r²SCAN+rVV10 predicts that PdSiTe4 (space group Cmc21) has a D(EF) with spin-orbit interaction of 0.33 per eV per atom.
DFT (r2SCAN) predicts that Zn6PtRh (space group Pmm2) has a shear modulus of 45.9 GPa, a modulus of elasticity of 124 GPa, a Poisson's ratio of 0.35, a calculated density of 10.4 g/cc, a K of 141 GPa and an AU of 0.63.
DFT (r2SCAN) gives Ir2TbB2 (space group Fddd) a 450 nm reflectance of 42 %, a 550 nm reflectance of 37 %, a 633 nm reflectance of 35 % and a 650 nm reflectance of 34 %.
DFT (r2SCAN) gives Ta2Ti4C3S3 (space group C2/c) a Bader volume averaged over Ti sites of 8.8 Å^3, a Bader volume averaged over Ta sites of 12.0 Å^3, a Bader volume averaged over C sites of 12.8 Å^3 and a Bader volume averaged over S sites of 18.9 Å^3.
DFT (r2SCAN) predicts that In2Y2La (space group P-1) has an average net Bader charge per La atom of 1.12 e, an average net Bader charge per Y atom of 1.07 e and an average net Bader charge per In atom of -1.63 e.
DFT (r2SCAN) gives Sn3Ag4Ba2Sb (space group P-4m2) an imaginary part of the interband dielectric function at 0.5 eV of 83, an imaginary part of the interband dielectric function at 0.75 eV of 47, an imaginary part of the interband dielectric function at 1 eV of 23, an imaginary part of the interband dielectric function at 1.25 eV of 14, an imaginary part of the interband dielectric function at 1.5 eV of 13 and an imaginary part of the interband dielectric function at 2 eV of 8.1.
DFT (r2SCAN) gives Sr2Zn3In (space group Cm) a spectral width of the indefinite-permittivity range of 0.00 eV and an average interband ε₂ between 800 and 2500 nm of 39.
r²SCAN+rVV10 gives In2TbTlCl6 (space group R3) a hole effective mass mh* in the (001) plane of 3.8 m_0 and a c-axis hole effective mass of 1.9 m_0.